formula; case; functional; remark; log10(reaction probability per collision from the gas) at 300 °C, site blocking by the layer ignored
CH₃OH* → CH₂OH* + H* on Ru(0001) at a DMBD precoverage of 1.3 nm⁻²; 1.59 nm² cell, dmbd: 2,3-dimethylbutadiene; harmonic transition-state theory on RPBE//rev-vdW-DF2; any barrier to entering the layer is left out; -11.7